DFT results

Task: estimate the one-shot HSE06 on r2SCAN+rVV10 orbitals and geometries result for a free-standing (001) film of 12 cation layers cut from monoclinic (P21/c) Hf0.5Zr0.5O2 (Hf and Zr in alternate planes, bare) (remark: this method missed its lab check; the k-mesh can miss a band edge).
Answer: ionisation energy (from the bulk band edge, face with the higher vacuum level) 8.54 eV and ionisation energy (from the bulk band edge, face with the lower vacuum level) 8.25 eV

Task: estimate the one-shot HSE06 on r2SCAN+rVV10 orbitals and geometries result for an M-phase (P21/c) ZrO2 (111) film with 5 layers of metal ions and vacuum on both sides (bare) (remark: not checked against measurements; the k-mesh can miss a band edge).
Answer: ionisation energy (mean of both faces) 7.86 eV, electron affinity (mean of both faces) 2.43 eV and calculated band gap (counting any surface states) 5.42 eV